Calculated properties

Y4AsP2 in P21/m, neutral P vacancy, 28-atom cell; rev-vdW-DF2; density of states within about 0.4 eV of the Fermi energy 0.676 states/eV per atom
monoclinic La2Pt8P in Cm, neutral point defect Pt_La, calculated in a cell of 33 atoms; r²SCAN; density of states within about 0.4 eV of the Fermi energy 0.469 states/eV per atom
Sc2ZrO in Cmmm, neutral Xe interstitial, 36-atom cell; SCAN+rVV10; density of states within about 0.4 eV of the Fermi energy 0.706 states/eV per atom
Nb2Mo3Se10, point defect Fe_Nb (site 2 of 2) in a sheet, on 1 of 4 sublattice sites; PBEsol; density of states within about 0.4 eV of the Fermi energy 0.220 states/eV per atom; spin polarization ratio near the Fermi energy -3.60 %; total spin moment ms of the cell 0.888 μ_B; largest atomic spin magnetic moment 0.166 μ_B
tetragonal MgY2Al in P4/mmm, neutral point defect Y_Al, calculated in a cell of 32 atoms; PBEsol; density of states within about 0.4 eV of the Fermi energy 0.897 states/eV per atom
Mn2Fe2Co3Ni9 in Pmm2, Pd substituting for Ni (site 9 of 9), 11.1% Pd; MS-B86bl; density of states within about 0.4 eV of the Fermi energy 0.581 states/eV per atom; spin polarization ratio near the Fermi energy -25.39 %; total spin moment ms of the cell 23.65 μ_B; largest atomic spin magnetic moment 3.485 μ_B
MgTaRh2 in I4/mmm, neutral Ta vacancy, 32-atom cell; r²SCAN; density of states within about 0.4 eV of the Fermi energy 0.401 states/eV per atom
orthorhombic Cu2HgGeSe2Te2 in Fmm2, neutral point defect V_Ge, calculated in a cell of 32 atoms; r2SCAN+SOC; density of states within about 0.4 eV of the Fermi energy 0.448 states/eV per atom
cubic Ta4AlS8 in F-43m; PBEsol; density of states within about 0.4 eV of the Fermi energy 0.428 states/eV per atom; isotropic shear modulus μ (Hill approximation) 40.03 GPa; Young's modulus E in the Hill approximation 105.6 GPa; C11 147.0 GPa; C12 72.25 GPa; C44 41.90 GPa
orthorhombic Sc3As2 in Pnma, neutral point defect V_As (7-fold site), calculated in a cell of 40 atoms; r²SCAN; density of states within about 0.4 eV of the Fermi energy 0.773 states/eV per atom
monoclinic Hf3Cu2Al7 in C2/m; HSE12s; density of states within about 0.4 eV of the Fermi energy 0.297 states/eV per atom
monoclinic Y5AgS4 in C2/m; PBEsol; density of states within about 0.4 eV of the Fermi energy 0.481 states/eV per atom
SrPtAuIn in R3m; r²SCAN; density of states within about 0.4 eV of the Fermi energy 0.384 states/eV per atom
orthorhombic Sr4Ag2Cu2BiAs3 in Imm2; PBEsol; density of states within about 0.4 eV of the Fermi energy 0.203 states/eV per atom; E_mix (ref. Sr2AgCuAs2 and Sr2AgCuBi2, both P-6m2) 34.18 meV/atom
NiAgCu2In8 in C222, Co substituting for Cu (next to 8 In and 2 Ni), 1 in 6; r2SCAN+rVV10; density of states within about 0.4 eV of the Fermi energy 0.396 states/eV per atom
cubic V6RuCo in Pm-3, point defect Ir_Co, on 1 of 4 sublattice sites; MS-PBEl; density of states within about 0.4 eV of the Fermi energy 0.820 states/eV per atom
LaScZn4 in F-43m; r²SCAN; density of states within about 0.4 eV of the Fermi energy 0.610 states/eV per atom
tetragonal Y2ZrPd9 in P4/mmm; r²SCAN; density of states within about 0.4 eV of the Fermi energy 0.330 states/eV per atom
Ta2NbNi3Al6 in Cm, neutral Ni-on-Al antisite (site 1 of 6), 36-atom cell; PBEsol; density of states within about 0.4 eV of the Fermi energy 0.674 states/eV per atom
trigonal MgYAlGe2 in P3m1, point defect Cu_Ge (next to 1 Al, 3 Mg and 3 Y), on 1 of 12 sublattice sites; r2SCAN+rVV10; density of states within about 0.4 eV of the Fermi energy 0.237 states/eV per atom
SrAuBi in F-43m, neutral Bi-on-Au antisite, 24-atom cell; r²SCAN; density of states within about 0.4 eV of the Fermi energy 0.306 states/eV per atom
trigonal Zr3Ta3Al2C4 in P3m1, neutral point defect V_Zr (site 1 of 3), calculated in a cell of 36 atoms; HSE06; density of states within about 0.4 eV of the Fermi energy 0.264 states/eV per atom
Hf2TiTe6 in R-3; rVV10; density of states within about 0.4 eV of the Fermi energy 0.437 states/eV per atom
tetragonal Ti4CuPt3Al8 in I4/mmm; r²SCAN (remark: doubtful: the average over energy may be far from the value at the Fermi level itself, and can even change the other way); density of states within about 0.4 eV of the Fermi energy 0.432 states/eV per atom
orthorhombic Au2Ag7InSn2 in Amm2; HSEsol; density of states within about 0.4 eV of the Fermi energy 0.273 states/eV per atom
hexagonal Ti4SiC2Sb in P-6m2; HSE06; density of states within about 0.4 eV of the Fermi energy 0.404 states/eV per atom
rhombohedral MoRuCoSi3 in R3m, point defect W_Mo (4-fold site), on 1 of 6 sublattice sites; r²SCAN; density of states within about 0.4 eV of the Fermi energy 0.330 states/eV per atom
tetragonal BaAu2AgGa in I-4m2, neutral point defect V_Ga, calculated in a cell of 25 atoms; r²SCAN; density of states within about 0.4 eV of the Fermi energy 0.408 states/eV per atom
orthorhombic RuRhAl12 in Amm2, neutral point defect V_Rh, calculated in a cell of 56 atoms; r2SCAN+SOC; density of states within about 0.4 eV of the Fermi energy 0.311 states/eV per atom
monoclinic Ir10CoNi in Cm; MS1; density of states within about 0.4 eV of the Fermi energy 1.182 states/eV per atom; spin polarization ratio near the Fermi energy 0.00 %; largest atomic spin magnetic moment 1.915 μ_B
orthorhombic KU2Se6 in Immm, point defect Ta_U, 25% Ta substitution; LDA; density of states within about 0.4 eV of the Fermi energy 1.176 states/eV per atom; spin polarization ratio near the Fermi energy 74.46 %; total spin moment ms of the cell 6.068 μ_B; largest atomic spin magnetic moment 1.899 μ_B
orthorhombic Fe11Co2Pt2Ni in Pmm2, point defect W_Fe (site 5 of 7), on 1 of 22 sublattice sites; r2SCAN+rVV10; density of states within about 0.4 eV of the Fermi energy 0.636 states/eV per atom; spin polarization ratio near the Fermi energy -49.44 %; total spin moment ms of the cell 71.31 μ_B; largest atomic spin magnetic moment 3.153 μ_B